Relaxed structures from a DFT study of the reaction O-H* + O-AlMeCl* → (O)2AlCl* + CH4 (later ligand exchange; following O-H* + AlMe2Cl → O-AlMeCl* + CH4; the grafted Al is bonded to one O and two OH of the surface) on amorphous Ta2O5 with 4.7 OH per nm²

They can include metastable forms and reference structures, such as a clean host or a free molecule. Learned potentials proposed many of the starting structures, and made any amorphous part.

A slab (AlClH10O66Ta24), relaxed in r2SCAN+rVV10 with the first 49 atoms held:
102
Lattice="11.1278 0 0 -0.443 11.4116 0 0 0 27.5" pbc="T T F"
H 3.724 9.519 6
H 2.882 7.387 6.176
O 2.842 9.295 6.318
O 2.924 6.495 6.567
H 0.595 9.244 6.573
H 1.854 0.684 7.546
O 0.745 9.534 7.479
H 6.773 5.905 7.679
O 9.882 7.999 7.74
O 7.698 6.181 7.752
O 4.599 10.291 7.785
O 2.536 0.328 8.125
O 4.84 5.154 8.054
Ta 2.679 9.712 8.248
Ta 3.183 6.081 8.387
O 7.596 0.341 8.471
O 9.711 10.951 8.577
H 5.228 4.593 8.747
O 1.61 5.16 8.701
O 10.525 2.332 8.774
O 10.202 5.142 8.752
Ta 9.133 6.652 8.841
O 3.209 7.957 8.753
Ta 5.841 0.005 9.033
O 1.934 2.64 8.963
Ta 10.502 9.309 9.037
O 4.866 1.625 9.154
Ta 9.224 1.087 9.33
Ta 0.371 3.85 9.551
O 7.918 2.576 9.663
O 1.227 9.525 9.707
Ta 3.028 1.444 9.814
O 8.508 8.423 9.819
O 3.427 10.754 9.916
O -0.254 7.551 10.129
O 3.652 5.793 10.381
O 8.093 5.995 10.474
O 5.946 4.169 10.618
O 5.814 10.594 10.649
Ta 7.89 4.029 10.814
O 9.86 3.814 10.904
O 9.649 0.663 11.041
O 5.704 8.032 10.97
O 10.435 9.963 11.014
O 1.763 1.004 11.234
O 3.557 2.826 11.165
O 1.224 3.877 11.188
Ta 7.494 7.897 11.373
O 2.809 8.551 11.393
Ta 4.36 9.523 11.535
Ta 4.315 4.608 11.555
Ta 0.806 8.393 11.578
Ta -0.2 11.394 12.212
O 1.352 6.792 12.521
O 7.699 9.349 12.502
O 3.806 11.162 12.516
O -0.057 2.018 12.552
O 7.988 3.482 12.577
Ta 1.927 2.733 12.713
O 1.031 9.984 12.69
O 10.281 8.048 12.765
O 2.891 4.626 12.932
O 5.355 5.509 12.898
Ta 10.01 3.563 12.984
O 9.924 5.406 12.966
O 7.687 6.79 13.014
O 4.782 8.91 13.312
O 3.561 2.32 13.679
O 9.778 11.055 13.713
O 1.637 0.889 13.76
O 0.743 3.92 13.814
O 7.172 0.014 13.969
Ta 3.494 0.401 14.063
Ta 9.632 6.959 14.094
Ta 1.735 5.796 14.15
Ta 6.473 5.924 14.339
Ta 8.256 10.173 14.257
O 2.806 7.301 14.733
O 9.353 3.137 14.757
O 8.678 8.435 14.937
O 0.1 6.474 14.994
Ta 4.085 8.621 15.026
O 2.919 10.105 15.011
O 6.273 4.229 15.232
O 8.303 5.65 15.185
O 5.538 7.137 15.301
O 4.88 0.819 15.358
H 3.167 4.101 15.583
O 2.582 4.863 15.61
Ta 6.673 0.309 15.757
O 5.61 9.737 15.824
Ta 7.989 3.727 15.903
O 7.99 10.825 16.021
O 7.34 2.004 16.368
O 4.012 8.538 17.243
Al 5.584 9.341 17.539
O 8.522 4.265 17.628
H 3.665 7.77 17.703
H 8.727 5.165 17.896
O 5.735 11.094 17.851
H 6.589 0.097 18.611
Cl 6.834 8.166 18.745
